First-principles data

HSE06 on r2SCAN+rVV10 geometries predicts that h-BN-like bulk AlN (layers kept flat) with 16.7 cat.% In filling consecutive basal planes one at a time (unstrained Al40In8N48 supercell) (remark: this method missed its lab check) has a theoretical band gap (counting any defect levels) of 3.7 eV.

hybrid DFT (HSE06) predicts that (Sr, W) co-doped monoclinic ZrO2 (P21/c) with 3.12% Sr and 3.12% W on the cation sites (0 GPa, Zr30SrWO64 quasirandom supercell, single configuration) (remark: not checked against measurements) has a theoretical band gap (counting any defect levels) of 3.9 eV.

HSE06 on r2SCAN+rVV10 geometries gives Hf0.5Zr0.5O2 in the polar orthorhombic Pca2_1 structure with W replacing 12.5% of the cations and 6.25% of the cation sites left empty for charge compensation (zero stress, one Zr14Hf12W4O64 SQS supercell, coherent switching, oxygen moving across the cation planes, Pbcm pathway) (remark: the polar phase is strongly distorted; the band's highest image may be no saddle) a theoretical band gap (at the transition state) of 3.3 eV.

HSE06 on r2SCAN+rVV10 geometries predicts that HfO2 with the monoclinic P21/c structure, Mg acceptors on 3.12% of the cation sublattice, O-site vacancies (1.56%) providing charge compensation (on a (111) polar-phase template at +3% epitaxial strain, in its own energetically favored orientation, one Hf31MgO63 quasirandom configuration) (remark: not checked against measurements) has a theoretical band gap (counting any defect levels) of 5.5 eV.

HSE06 on r2SCAN+rVV10 geometries gives a 5-layer stack of WS2 in AbA CaC AcA CbC BcB stacking (sites lettered from the bottom, anions in capitals) (remark: not checked against measurements) a theoretical band gap of 1.7 eV.

HSE06 on r2SCAN+rVV10 geometries gives perovskite SrHfO3 with 1 Ga and 1 Nb both substituting for Hf per 8 formula units (energetically most favorable arrangement found, stress-free cell (P-1)) (remark: not checked against measurements) a theoretical band gap of 4.5 eV.

DFT (PBEsol) gives Ge-doped polar orthorhombic (Pca2_1) Hf0.5Zr0.5O2 with Ge on 6.25% of the cation sites and uncompensated vacancies on 3.12% of the O sites (0 GPa, Hf15Zr15Ge2O62 quasirandom supercell, single configuration) (remark: not checked against measurements) a theoretical band gap (counting any defect levels) of 2.6 eV.

hybrid DFT (HSE06) predicts that polar orthorhombic ZrO2 with C substituting for 3.12% of the cations (0 GPa, Zr31CO64 quasirandom supercell, single configuration) (remark: not checked against measurements) has a theoretical band gap (counting any defect levels) of 5.3 eV.

HSE06 on r2SCAN+rVV10 geometries gives Ga-doped wurtzite Al0.75Sc0.25N with Ga on 16.7% of cation sites ((0001) film, -2% biaxial strain, one Al28Sc12Ga8N48 SQS, lowest-barrier unconstrained switching path found, 48 f.u.) a theoretical band gap (at the transition state) of 4.5 eV.

hybrid DFT (HSE06) predicts that wurtzite GaN doped with Sc (50% of all cation sites), with the dopants restricted to alternating c-planes (unstrained Ga24Sc24N48 supercell) (remark: this method missed its lab check) has a theoretical band gap (counting any defect levels) of 3.5 eV.

DD-PBE0 on r2SCAN+rVV10 geometries gives CaTiO3 perovskite with 2 Ga on Ti sites and 1 oxygen vacancy per 8 f.u. (lowest-energy ordering sampled, stress-free Pm structure) (remark: not checked against measurements) a theoretical band gap of 4.0 eV.

HSE06 on r2SCAN+rVV10 geometries predicts that HfO2 in the polar orthorhombic Pca2_1 structure with Gd replacing 6.25% and Ti replacing 3.12% of the cations, charge-balanced by vacancies on 1.56% of the O sites (zero stress, single Hf29Gd2TiO63 SQS, homogeneous polarization switching via the tetragonal phase) (remark: the tetragonal structure is distorted; 4f levels left out) has a theoretical band gap (at the transition state) of 5.1 eV.

HSE06 on r2SCAN+rVV10 geometries gives polar orthorhombic (Pca21) Hf0.5Zr0.5O2 with Lu on 6.25% of the cation sites and Ta on 6.25% of the cation sites (stress-free, one quasi-random Hf14Zr14Lu2Ta2O64 cell, lowest unconstrained path found for polarization reversal in 32 formula units) a theoretical band gap (at the transition state) of 5.5 eV.

r2SCAN+rVV10 gives an α-In2Se3 homobilayer in the AcBbA BcCaB configuration with both tetrahedrally coordinated sides at the interface (+2% equibiaxial strain, bottom-up stacking notation, uppercase anions) (remark: not checked against measurements; a layer's own planes slip at some shifts, so it may keep its form only by symmetry) a theoretical band gap of 0.9 eV.

r2SCAN+rVV10 predicts that Fe-doped wurtzite GaN with Fe on 8.33% of cation sites (0 GPa, Ga44Fe4N48 quasirandom supercell, single configuration) (remark: the same calculation in HSE06 missed its lab check) has a theoretical band gap (counting any defect levels) of 1.4 eV.

HSE06 on r2SCAN+rVV10 geometries predicts that wurtzite GaN with Be on 18.8% of the cation sites and compensating vacancies on 6.25% of the N sites (stress-free, one quasi-random Ga39Be9N45 cell) (remark: this method missed its lab check) has a theoretical band gap (counting any defect levels) of 2.3 eV.